DFT results

crystal	symmetry	system	functional	surface energy [J m-2]
ZrPd2Si2(101)	I4/mmm	-	DFT-r2SCAN	1.81
rutile MgF2	P42/mnm	(101) surface	DFT-r2SCAN	0.90
YPt2B2C(110)	I4/mmm	-	DFT-r2SCAN	1.60
Ta3GaC2(10-12)	P-3m1	-	DFT-r2SCAN	1.63
WMoB(111)	Cmcm	-	DFT-r2SCAN	3.01
L12 YTl3(110)	-	-	DFT-r2SCAN	0.67
L12 YPd3	Pm-3m	(111) surface	DFT-r2SCAN	1.49
CuAl2-type Mo2B(001)	-	-	DFT-r2SCAN	3.04
B2 ScAl(210)	-	-	DFT-r2SCAN	1.56
MgZn2-type ThTc2(0001)	-	-	DFT-r2SCAN	1.80
LaMgAl(112)	Imma	-	DFT-r2SCAN	1.08
La3Zn(221)	Pm-3m	-	DFT-r2SCAN	0.73
Nb4Al	I4/mmm	(110) surface	DFT-r2SCAN	2.23
YHg(110)	Pm-3m	-	DFT-r2SCAN	1.02
ScMgIn	P3m1	(10-11) surface	DFT-r2SCAN	1.07
NbMo2Al(101)	P42/mmc	-	DFT-r2SCAN	2.73